Computed values

Within DFT-r2SCAN, the (201) ZrNi4As2 surface (P42/mnm) is found to have a WF of 4.46 eV.